Calculated properties

We ran r2SCAN+rVV10 on Cr on free-standing divacancy graphene (adsorbed state, 70-atom supercell of the sheet) and found that its work function (on the atom's side) is 4.16 eV.